Calculated properties

Calculations on the As-Sc pair (As_N–Sc_Ga) in GaN (charge +2, spin 1, about Cs symmetry, nucleus: Ga with 4 N at 1.95 to 1.96 Å, 3.51 Å from the atom with the most spin) with DFT-HSE06 (remark: the isotropic part lacks core polarization) yield a ⁶⁹Ga principal hyperfine coupling constant (smallest in magnitude) of -13.1 MHz, an intermediate-magnitude principal value of the ⁶⁹Ga hyperfine tensor of -13.2 MHz and a gallium-69 hyperfine parameter along the principal axis of strongest coupling of -14.3 MHz.

With DFT-HSE06, we obtain for F on O's site next to Ti on Ga's site in β-Ga2O3 in C2/m (charge +1, spin 1/2, on the O site with 3 Ga at a mean 1.91 Å and the Ga site with 6 O at a mean 2.00 Å, about C1 symmetry, nucleus: Ga with 5 O at 1.91 to 2.00 Å, 3.25 Å from the atom with the most spin) (remark: the isotropic part lacks core polarization) a ⁶⁹Ga principal hyperfine coupling constant (smallest in magnitude) of 37.3 MHz, an intermediate-magnitude principal value of the ⁶⁹Ga hyperfine tensor of 37.6 MHz and a gallium-69 hyperfine parameter along the principal axis of strongest coupling of 40.2 MHz.